DFT results

Formula; Symmetry; Functional; Result
BaYAgO3; P21/m; r²SCAN; "root-mean-square displacement of yttrium atoms along a at 298 K 0.091 Å; root mean square displacement (RMSD) of Y along the crystallographic b axis at 298 K 0.079 Å; rms thermal displacement of Y atoms parallel to c at 298 K 0.081 Å; root-mean-square displacement of oxygen atoms along a at 298 K 0.111 Å; root mean square displacement (RMSD) of O along the crystallographic b axis at 298 K 0.097 Å; rms thermal displacement of O atoms parallel to c at 298 K 0.096 Å"
Sr2Fe3O3Se2; Pbam; r²SCAN; "root-mean-square displacement of strontium atoms along a at 298 K 0.096 Å; root mean square displacement (RMSD) of Sr along the crystallographic b axis at 298 K 0.099 Å; rms thermal displacement of Sr atoms parallel to c at 298 K 0.082 Å; root-mean-square displacement of iron atoms along a at 298 K 0.091 Å; root mean square displacement (RMSD) of Fe along the crystallographic b axis at 298 K 0.110 Å; rms thermal displacement of Fe atoms parallel to c at 298 K 0.084 Å"
Na5GdMo4O16; I41/a; r²SCAN; "rms thermal displacement of Na atoms parallel to c at 298 K 0.117 Å; √⟨u_⊥c²⟩ of Na at 298 K 0.130 Å; rms thermal displacement of Gd atoms parallel to c at 298 K 0.082 Å; √⟨u_⊥c²⟩ of Gd at 298 K 0.079 Å; rms thermal displacement of Mo atoms parallel to c at 298 K 0.091 Å; √⟨u_⊥c²⟩ of Mo at 298 K 0.086 Å"
ScNiGa2; Cmcm; r²SCAN; "root-mean-square displacement of gallium atoms along a at 298 K 0.080 Å; root mean square displacement (RMSD) of Ga along the crystallographic b axis at 298 K 0.085 Å; rms thermal displacement of Ga atoms parallel to c at 298 K 0.070 Å"
Mg10Si3O14F4; Pnnm; r²SCAN; "root-mean-square displacement of magnesium atoms along a at 298 K 0.066 Å; root mean square displacement (RMSD) of Mg along the crystallographic b axis at 298 K 0.069 Å; rms thermal displacement of Mg atoms parallel to c at 298 K 0.068 Å; root-mean-square displacement of silicon atoms along a at 298 K 0.058 Å; root mean square displacement (RMSD) of Si along the crystallographic b axis at 298 K 0.054 Å; rms thermal displacement of Si atoms parallel to c at 298 K 0.052 Å"
Mn3Fe3Si2; R3m; r²SCAN; "rms thermal displacement of Mn atoms parallel to c at 298 K 0.076 Å; √⟨u_⊥c²⟩ of Mn at 298 K 0.079 Å; rms thermal displacement of Fe atoms parallel to c at 298 K 0.078 Å; √⟨u_⊥c²⟩ of Fe at 298 K 0.078 Å; rms thermal displacement of Si atoms parallel to c at 298 K 0.086 Å; √⟨u_⊥c²⟩ of Si at 298 K 0.085 Å"
olivine-type Mg2GeS4; -; r²SCAN; "root-mean-square displacement of sulfur atoms along a at 298 K 0.096 Å; root mean square displacement (RMSD) of S along the crystallographic b axis at 298 K 0.097 Å; rms thermal displacement of S atoms parallel to c at 298 K 0.088 Å"
RbFe3(SeO4)2(OH)6; R-3m; r2SCAN+U; "rms thermal displacement of Rb atoms parallel to c at 298 K 0.093 Å; √⟨u_⊥c²⟩ of Rb at 298 K 0.109 Å; rms thermal displacement of Fe atoms parallel to c at 298 K 0.094 Å; √⟨u_⊥c²⟩ of Fe at 298 K 0.077 Å; rms thermal displacement of H atoms parallel to c at 298 K 0.185 Å; √⟨u_⊥c²⟩ of H at 298 K 0.145 Å"
Ti2VO5; C2/c; r2SCAN+U; "root-mean-square displacement of titanium atoms along a at 298 K 0.061 Å; root mean square displacement (RMSD) of Ti along the crystallographic b axis at 298 K 0.069 Å; rms thermal displacement of Ti atoms parallel to c at 298 K 0.065 Å; root-mean-square displacement of vanadium atoms along a at 298 K 0.066 Å; root mean square displacement (RMSD) of V along the crystallographic b axis at 298 K 0.058 Å; rms thermal displacement of V atoms parallel to c at 298 K 0.062 Å"
Gd5Ru2O12; C2/m; r²SCAN; "root-mean-square displacement of gadolinium atoms along a at 298 K 0.063 Å; root mean square displacement (RMSD) of Gd along the crystallographic b axis at 298 K 0.067 Å; rms thermal displacement of Gd atoms parallel to c at 298 K 0.064 Å; root-mean-square displacement of ruthenium atoms along a at 298 K 0.055 Å; root mean square displacement (RMSD) of Ru along the crystallographic b axis at 298 K 0.057 Å; rms thermal displacement of Ru atoms parallel to c at 298 K 0.059 Å"
Ba3AlS4Cl; Pnma; r2SCAN+rVV10; "root-mean-square displacement of sulfur atoms along a at 298 K 0.117 Å; root mean square displacement (RMSD) of S along the crystallographic b axis at 298 K 0.110 Å; rms thermal displacement of S atoms parallel to c at 298 K 0.117 Å; root-mean-square displacement of chlorine atoms along a at 298 K 0.115 Å; root mean square displacement (RMSD) of Cl along the crystallographic b axis at 298 K 0.149 Å; rms thermal displacement of Cl atoms parallel to c at 298 K 0.136 Å"
lithium pyrophosphate; P-1; r²SCAN; "root-mean-square displacement of oxygen atoms along a at 298 K 0.100 Å; root mean square displacement (RMSD) of O along the crystallographic b axis at 298 K 0.105 Å; rms thermal displacement of O atoms parallel to c at 298 K 0.095 Å"